Crystal  Symmetry  Case  Method  Remark  Result
MgO  Fm-3m  P on O's site  DFT (r2SCAN)  the spin is unsure  no. of unpaired electrons for defect charge +5 0.0; no. of unpaired electrons for defect charge +3 0.0; no. of unpaired electrons for defect charge +1 2; no. of unpaired electrons for defect charge 0 1; no. of unpaired electrons for defect charge -1 0.0; μ_P in the PAW sphere at defect charge state q = +1 0.68 μ_B
α-N<sub>4</sub>Si<sub>3</sub>  -  Sr incorporated on the Si sublattice, 6c site, 4-fold coordinated by nitrogen, average site–N distance 1.74 Å  DFT (r2SCAN)  -  no. of unpaired electrons for defect charge +3 1; no. of unpaired electrons for defect charge +2 0.0; no. of unpaired electrons for defect charge 0 0.0; no. of unpaired electrons for defect charge -1 1; no. of unpaired electrons for defect charge -2 0.0
ordered Sc<sub>0.125</sub>Al<sub>0.875</sub>N  Cm, #8  Zn interstitial, alloy with an ordered atomic arrangement  DFT (r2SCAN)  the spin is unsure; a lower state may be missing  no. of unpaired electrons for defect charge +2 0.0; no. of unpaired electrons for defect charge 0 0.0; no. of unpaired electrons for defect charge -1 1; no. of unpaired electrons for defect charge -2 0.0; μ_Zn in the PAW sphere at defect charge state q = -1 0.11 μ_B
trigonal Te  P3<sub>1</sub>21, #152  Ti interstitial  r2SCAN+rVV10  the spin is unsure; a lower state may be missing  no. of unpaired electrons for defect charge +3 1; no. of unpaired electrons for defect charge +1 1
cubic O<sub>3</sub>Y<sub>2</sub>  Ia-3, #206  Ce incorporated on the Y sublattice, at the 8a Wyckoff position with 6 O nearest neighbours, average distance 2.28 Å  DFT (r2SCAN)  the spin is unsure  no. of unpaired electrons for defect charge +1 0.0; no. of unpaired electrons for defect charge 0 1; no. of unpaired electrons for defect charge -1 2; μ_Ce in the PAW sphere at defect charge state q = 0 0.95 μ_B; μ_Ce in the PAW sphere at defect charge state q = -1 1.07 μ_B
rutile TiO2  P42/mnm  Sb on Ti's site  DFT (r2SCAN)  -  no. of unpaired electrons for defect charge +1 0.0; no. of unpaired electrons for defect charge 0 1
2H-WS2  P63/mmc  interstitial Cr  r2SCAN+rVV10  a lower state may be missing  no. of unpaired electrons for defect charge +2 4; no. of unpaired electrons for defect charge +1 5; μ_Cr in the PAW sphere at defect charge state q = +2 3.31 μ_B; μ_Cr in the PAW sphere at defect charge state q = +1 3.65 μ_B
2H-Se<sub>2</sub>W  P6<sub>3</sub>/mmc, #194  Ga incorporated on the W sublattice  r2SCAN+rVV10  the spin is unsure  no. of unpaired electrons for defect charge 0 1; no. of unpaired electrons for defect charge -2 1; no. of unpaired electrons for defect charge -3 0.0; μ_Ga in the PAW sphere at defect charge state q = 0 0.00 μ_B; μ_Ga in the PAW sphere at defect charge state q = -2 0.01 μ_B
ferroelectric LiNbO3  R3c  Cl on O's site  DFT (r2SCAN)  -  no. of unpaired electrons for defect charge +1 0.0; no. of unpaired electrons for defect charge 0 1
Al<sub>3</sub>N<sub>4</sub>Y  Cm, #8  Ga incorporated on the Y sublattice, alloy with an ordered atomic arrangement  DFT (r2SCAN)  -  no. of unpaired electrons for defect charge +2 0.0; no. of unpaired electrons for defect charge +1 1; no. of unpaired electrons for defect charge 0 0.0
Ge  -  substitutional Ir  DFT (r2SCAN)  the spin is unsure  no. of unpaired electrons for defect charge +1 0.0; no. of unpaired electrons for defect charge 0 1; no. of unpaired electrons for defect charge -1 0.0; μ_Ir in the PAW sphere at defect charge state q = 0 0.27 μ_B
t-O<sub>2</sub>Zr  -  vanadium incorporated on the Zr sublattice  DFT (r2SCAN)  -  no. of unpaired electrons for defect charge +1 0.0; no. of unpaired electrons for defect charge 0 1; no. of unpaired electrons for defect charge -1 2; no. of unpaired electrons for defect charge -2 3; μ_V in the PAW sphere at defect charge state q = 0 0.96 μ_B; μ_V in the PAW sphere at defect charge state q = -1 1.84 μ_B